Crystal & Space group & Theory & Remark & Result \\
\hline
Cu2F9Rb3Zn & Cmcm & DFT-r2SCAN & - & maximum atomic magnetic moment μ_max 0.73 μB; μ_0M_s 0.00 T; energy advantage of parallel spin alignment over the best alternative arrangement -30 meV per magnetic atom \\
O4TaTi & Cmm2 & DFT-r2SCAN & the magnetic order is undecided & maximum atomic magnetic moment μ_max 0.66 μB; μ_0M_s 0.17 T; magnitude of the spin polarisation of the Fermi-level density of states 100 %; energy advantage of parallel spin alignment over the best alternative arrangement 1 meV per magnetic atom \\
Ba3IrN3 & P63/m & DFT-r2SCAN & - & maximum atomic magnetic moment μ_max 0.18 μB; μ_0M_s 0.00 T; magnitude of the spin polarisation of the Fermi-level density of states 0.00 %; energy advantage of parallel spin alignment over the best alternative arrangement -21 meV per magnetic atom \\
LiCm7O12 & R-3 & DFT-r2SCAN & the magnetic order is undecided & maximum atomic magnetic moment μ_max 6.23 μB; μ_0M_s 0.00 T; magnitude of the spin polarisation of the Fermi-level density of states 0.00 %; energy advantage of parallel spin alignment over the best alternative arrangement -1 meV per magnetic atom \\
TaCu3Po4 & Pc & DFT-r2SCAN & - & maximum atomic magnetic moment μ_max 0.83 μB; μ_0M_s 0.00 T; magnitude of the spin polarisation of the Fermi-level density of states 0.00 %; energy advantage of parallel spin alignment over the best alternative arrangement -27 meV per magnetic atom \\
La3N5Ru & Pnma & r²SCAN+rVV10 & - & maximum atomic magnetic moment μ_max 0.59 μB; μ_0M_s 0.00 T; energy advantage of parallel spin alignment over the best alternative arrangement -54.5 meV per magnetic atom \\
AlB2Cr2 MAB phase & - & DFT-r2SCAN & - & maximum atomic magnetic moment μ_max 0.75 μB; μ_0M_s 0.00 T; magnitude of the spin polarisation of the Fermi-level density of states 0.00 %; energy advantage of parallel spin alignment over the best alternative arrangement -5 meV per magnetic atom \\
BMoO3 & P63/mmc & DFT-HSE06 & - & maximum atomic magnetic moment μ_max 1.61 μB; μ_0M_s 0.00 T \\
Ni2O6PdPt & R3 & r²SCAN+U & - & maximum atomic magnetic moment μ_max 1.66 μB; μ_0M_s 0.00 T; energy advantage of parallel spin alignment over the best alternative arrangement -4 meV per magnetic atom \\
Ni3U & P63/mmc & DFT-r2SCAN & - & maximum atomic magnetic moment μ_max 1.56 μB; μ_0M_s 0.40 T; magnitude of the spin polarisation of the Fermi-level density of states 72 %; energy advantage of parallel spin alignment over the best alternative arrangement 17 meV per magnetic atom \\
BeNi2 & Pnma & DFT-r2SCAN & the magnetic order is undecided & maximum atomic magnetic moment μ_max 0.16 μB; μ_0M_s 0.09 T; magnitude of the spin polarisation of the Fermi-level density of states 48 %; energy advantage of parallel spin alignment over the best alternative arrangement 0.0 meV per magnetic atom \\
NbO5W & C2/c & r²SCAN+U & - & maximum atomic magnetic moment μ_max 0.42 μB; μ_0M_s 0.00 T; energy advantage of parallel spin alignment over the best alternative arrangement -1 meV per magnetic atom \\